DFT results

1. Co₂NbIn (Fm3̄m, no. 225): DFT (r2SCAN) volume 14 Å³ per atom
2. Zr₂O (Pnnm, no. 58), no spin: DFT (r2SCAN) density 6.92 g/cm³, cohesive energy 6.70 eV/atom, states at Fermi level 0.387 per eV per atom
3. Ba2CuTe3 (Pnma): DFT (r2SCAN) net magnetic moment 0.0 μB per atom
4. MnBAs2O8 (C2): hybrid DFT (HSE06) theoretical band gap 4.5 eV
5. CaNiScO₄ (P1̄, no. 2): r²SCAN+U volume 11 Å³ per atom
6. CsRaAs (F-43m): DFT (r2SCAN) theoretical band gap 0.7 eV
7. Fe₁₈Al₂₀Si (P2/m, no. 10): DFT (r2SCAN) largest atomic moment 2.63 μB, magnetisation 0.00 T, size of the spin polarisation at Fermi level 0.00 %, lead of parallel spins over the best other order -30.8 meV per magnetic atom
8. Li3VO4 (Pmn21): DFT (r2SCAN) formation energy -2.6 eV per atom
9. CdMnGeO₄ (Pnma, no. 62), (100) surface: r²SCAN+U+rVV10 surface energy 0.9 J/m²
10. ZnHfRuO₆ (P6₃22, no. 182): DFT (r2SCAN) volume 11 Å³ per atom
11. RbLi(NO₃)₂ (P4̄2₁m, no. 113): derived from DFT (r²SCAN) band gap of the r2SCAN run from which G0W0 starts 3.94 eV
12. CuNb2Te4 (Pm): DFT (r2SCAN) density 7.23 g/cm³, energy above competing phases 33 meV/atom, cohesive energy 4.14 eV/atom, states at Fermi level 0.44 per eV per atom
13. LaNi₂O₃(NO₂) (P2₁, no. 4): r²SCAN+U volume 12 Å³ per atom
14. fluorite cadmium(II) fluoride: DFT (r2SCAN) bulk modulus 113 GPa [experiment: bulk modulus 100.56 GPa (fluorite, 295 K, isothermal, ultrasonic pulse)]
15. CoSi(BO₃)₂ (R3̄, no. 148): r²SCAN+U bulk modulus 198 GPa
16. La₃Nb₂Ge₂ (Cmmm, no. 65): DFT (r2SCAN) density 6.76 g/cm³, energy above competing phases 107 meV/atom, cohesive energy 5.18 eV/atom, states at Fermi level 0.81 per eV per atom